{"compound": "Cmmm BiTi8O7(010) on P63/mmc BaAgP(11-20), fit 2", "method": "r2SCAN+rVV10", "remark": "this method failed a lab check: work of separation", "work of separation (WoS) [J m-2]": 1.18}
{"compound": "LaRh (010) deposited on CoAl (110)", "method": "r2SCAN+rVV10", "work of separation (WoS) [J m-2]": 2.55, "d_min (film–substrate) [Å]": 2.47, "contact potential difference Φ(LaRh) − Φ(CoAl) [eV]": -2.08}
{"compound": "hexagonal MoTe₂ (0001) covered by K₂Pt (111), coincidence cell 2", "method": "r2SCAN+rVV10 with HSE06 band edges", "valence band lineup (K₂Pt measured from MoTe₂) [eV]": 0.642, "conduction band lineup (K₂Pt measured from MoTe₂) [eV]": 1.26}
{"compound": "hexagonal C (0001) on a SrGeTeO₆ (112̄2) substrate", "method": "r2SCAN+rVV10 with HSE06 band edges", "remark": "this method failed a lab check: a barrier's change between two metals on one substrate", "n-type Schottky barrier height [eV]": 1.29, "p-type Schottky barrier height [eV]": 3.96}
{"compound": "Cd in contact with InGaAs₂ (001)", "method": "r2SCAN with HSE06 band edges", "remark": "this method failed a lab check: a barrier's change between two contacts on one III–V crystal; this method failed a lab check: a barrier's change between two nitrides or other such compounds on Si or Ge", "n-type Schottky barrier height [eV]": 0.205, "p-type Schottky barrier height [eV]": 0.314}
{"compound": "AuSn (0001) deposited on Al (111)", "method": "r2SCAN+rVV10", "d_min (film–substrate) [Å]": 2.48}
{"compound": "MnMo/amorphous SiO₂ stack", "method": "r2SCAN with HSE06 band edges", "remark": "a learned potential made the glass; doubtful", "p-type Schottky barrier height [eV]": 5.05}
{"compound": "Co (0001)/HfO₂ (100) (polar orthorhombic hafnia structure)", "method": "r2SCAN+rVV10 with HSE06 band edges", "n-type Schottky barrier height [eV]": 2.05}
{"compound": "BaMoO₄ (001) deposited on Ge (100)", "method": "r2SCAN+rVV10", "work of separation (WoS) [J m-2]": 0.673, "d_min (film–substrate) [Å]": 1.99, "interface dipole barrier [eV]": -1.34}
{"compound": "ZrRu (110) deposited on LaLuO₃ (100)", "method": "r2SCAN+rVV10", "d_min (film–substrate) [Å]": 2.02, "interface dipole barrier [eV]": 1.23}
{"compound": "Ag₃Sn (100) deposited on NbP (101)", "method": "r2SCAN+rVV10", "work of separation (WoS) [J m-2]": 1.91, "d_min (film–substrate) [Å]": 2.49, "contact potential difference Φ(Ag₃Sn) − Φ(NbP) [eV]": 0.104}
{"compound": "InGaP (50% In)/AlAsP (12.5% P) heterojunction on a (001) GaAs substrate", "method": "HSE06 with spin–orbit coupling", "conduction band lineup (AlAs₀.₈₇₅P₀.₁₂₅ measured from In₀.₅Ga₀.₅P) [eV]": -0.100, "valence band lineup (In₀.₅Ga₀.₅P measured from AlAs₀.₈₇₅P₀.₁₂₅) [eV]": 0.134, "calculated band gap Eg of In₀.₅Ga₀.₅P [eV]": 1.94, "calculated band gap Eg of AlAs₀.₈₇₅P₀.₁₂₅ [eV]": 1.97}
{"compound": "AlGaAs₂ (001) [zincblende (100)] deposited on ZnAs (001)", "method": "r2SCAN+rVV10", "work of separation (WoS) [J m-2]": 0.728, "d_min (film–substrate) [Å]": 2.37, "interface dipole barrier [eV]": 0.0341}
{"compound": "Mg(OH)2 on HfNI", "method": "r2SCAN+rVV10", "interfacial binding energy (Eb) [meV/Å²]": 13.9, "van der Waals gap [Å]": 2.56, "interfacial dipole step ΔV [eV]": -0.101}
{"compound": "ZrRh₃ (110) deposited on bcc W (110)", "method": "r2SCAN+rVV10", "work of separation (WoS) [J m-2]": 5.27, "d_min (film–substrate) [Å]": 2.51, "contact potential difference Φ(ZrRh₃) − Φ(W) [eV]": -0.534}
{"compound": "In₀.₅Al₀.₅As₀.₈₁₂₅Sb₀.₁₈₇₅/InP heterojunction on a (001) In₀.₅Al₀.₅As substrate", "method": "HSE06 with spin–orbit coupling", "conduction band lineup (InP measured from In₀.₅Al₀.₅As₀.₈₁₂₅Sb₀.₁₈₇₅) [eV]": -0.245, "valence band lineup (In₀.₅Al₀.₅As₀.₈₁₂₅Sb₀.₁₈₇₅ measured from InP) [eV]": 0.447, "calculated band gap Eg of In₀.₅Al₀.₅As₀.₈₁₂₅Sb₀.₁₈₇₅ [eV]": 1.19, "calculated band gap Eg of InP [eV]": 1.39}